{"compound": "tetragonal Cu3Ni12Co", "space_group": "P4/mmm", "method": "EAM (force field)", "shear modulus (Hill average) [GPa]": 81.45, "Young's modulus (Hill average) [GPa]": 210.8, "elastic constant C11 [GPa]": 233.3, "elastic constant C12 [GPa]": 139.9, "elastic constant C13 [GPa]": 140.0, "elastic constant C33 [GPa]": 232.6}
{"compound": "monoclinic Te2SbAsCl2", "space_group": "Cm", "system": "same cell size and shape as Te2BiAsCl2", "method": "r2SCAN+D3(BJ)", "shear modulus (Hill average) [GPa]": 12.52, "Young's modulus (Hill average) [GPa]": 30.26, "Poisson's ratio (Hill average)": 0.209}
{"compound": "tetragonal Co4WTi5", "space_group": "P4/mmm", "system": "under 4 GPa pressure", "method": "MACE-MPA-0 (machine-learned potential)", "shear modulus (Hill average) [GPa]": 50.86, "Young's modulus (Hill average) [GPa]": 140.1, "elastic constant C11 [GPa]": 251.8, "elastic constant C12 [GPa]": 181.2, "elastic constant C13 [GPa]": 148.1, "elastic constant C33 [GPa]": 259.6}
{"compound": "monoclinic AlPt6Y2", "space_group": "C2/m", "method": "PET-OMat-S (machine-learned potential)", "shear modulus (Hill average) [GPa]": 54.67, "Young's modulus (Hill average) [GPa]": 146.5, "Poisson's ratio (Hill average)": 0.340, "longitudinal speed of sound in a polycrystal [km/s]": 4.031, "transverse speed of sound in a polycrystal [km/s]": 1.984, "elastic Debye temperature [K]": 251.8}